Calculated properties

bare (0001) surface of α-Al2O3, surface Al atom (bonded to 3 O, and to Cl of the adsorbate; 0.4 Å above the adsorbate-free surface's top heavy atom; one of 2 alike) beside the adsorbed product of the step HfCl4 → HfCl3* + Cl*, at a coverage of 0.73/nm² by HSE06 ΔSCF on r²SCAN+rVV10 geometries (remark: its lab check passed, but had no case like this; the product may have lower forms) -> core-level Al 2p3/2 binding-energy shift (relative to the substrate's own line) 0.08 eV